Simulation summary

DFT-PBEsol run on AgTlS (Pnma, No. 62) finished: lattice constant a = 8.886 Å, lattice constant b = 4.340 Å, lattice constant c = 7.141 Å, density = 8.304 g/cm³, mean distance to the nearest neighbour = 2.692 Å, shortest distance between two atoms = 2.475 Å
DFT-PBEsol run on IrCo4Ni3 (P3m1) finished: lattice constant a = 2.527 Å, lattice constant c = 16.04 Å, density = 11.31 g/cm³, mean distance to the nearest neighbour = 2.449 Å, shortest distance between two atoms = 2.422 Å
DFT (r2SCAN) run on Ti6CN2 (P42/mnm, No. 136), As on the N site (As_N), 1 in 8 finished: lattice constant a = 5.021 Å, lattice constant c = 9.353 Å, mean distance from the doped site to its 6 nearest neighbours = 2.349 Å, change in volume per atom = 4.477 %
DFT (r2SCAN) run on Cs2NbBr2I4 (C2/m, No. 12) finished: lattice constant a = 13.74 Å, lattice constant b = 8.132 Å, lattice constant c = 6.775 Å, density = 4.535 g/cm³, mean distance to the nearest neighbour = 2.947 Å, β of the conventional cell = 97.00 °